DFT results

| Compound | Space group | System | Method | Result |
|---|---|---|---|---|
| Ho$_2$CrO$_2$S$_4$ | P2$_1$/m | - | r2SCAN+rVV10 | mean atomic volume 17.9 Å^3/atom |
| Ba$_2$CrMn$_2$P$_2$O$_2$ | I4/mmm | - | HSE06 | computed lowest direct bandgap 1.49 eV |
| P$_2$S$_7$ | P2$_1$/c | - | diffusion Monte Carlo on cohesion (with LDA's fixed nodes, against r2SCAN+rVV10) | ΔE$_{coh}$ (DMC − DFT) -0.21 eV/atom |
| BaNi$_2$Fe$_2$N$_4$ | Pm | - | r2SCAN | formation energy -0.27 eV/atom |
| LiZnIn3Bi4 | R3m | (10-10) surface | r2SCAN+rVV10 | specific surface energy 0.50 J/m² |
| CrHfTiO$_7$ | P$\bar{1}$ | - | r2SCAN+rVV10 | ρ 4.92 g/cm³; decomposition energy (negative if stable) 9 meV per atom; cohesive energy E$_c$ 6.37 eV/atom |
| Pd$_2$O(SO$_4$) | P$\bar{1}$ | - | r2SCAN+rVV10 | computed lowest direct bandgap 0.63 eV |
| Sr$_4$Ru$_2$WO$_{12}$ | R$\bar{3}$ | - | r2SCAN | total magnetic moment per atom 0.00 Bohr magnetons per atom |